Task: estimate the r²SCAN molecular dynamics result for the recoil ejection of CuO from the surface of initially bare Cu(111), then modified (added O: 6.1 per nm²) (kick along the outward normal to the group CuO as a whole with ligands that it shared with its neighbours, which has 9 Cu-Cu and 2 O-Cu bonds to the surface and whose Cu lies 1.13 Å below the highest atom, 0.66 nm² cell at 0 K, one trajectory after a recoil of 7.654 eV).
Answer: CuO kinetic energy perpendicular to the surface at 125.3 fs 0.95 eV and CuO kinetic energy perpendicular to the surface at 165.8 fs 0.38 eV